First-principles data

Y2MoWO8 (C2) by MACE-MPA-0 (machine-learned potential) -> isotropic shear modulus μ (Hill approximation) 59.51 GPa, aggregate Young's modulus Y (VRH) 156.1 GPa, highest Γ-point phonon frequency of the simulation cell 774.1 cm-1, Poisson's ratio (Hill) 0.311, longitudinal sound velocity v_l (polycrystalline) 5.858 km s⁻¹, v_t (polycrystal) 3.067 km s⁻¹
CdMgSe4Zn2 (P-42m) by PET-MAD-S 1.6+D3(BJ) (machine-learned potential) -> isotropic shear modulus μ (Hill approximation) 21.70 GPa, aggregate Young's modulus Y (VRH) 57.69 GPa, elastic modulus C11 72.64 GPa, elastic modulus C12 46.54 GPa, elastic modulus C13 47.99 GPa, elastic modulus C33 76.98 GPa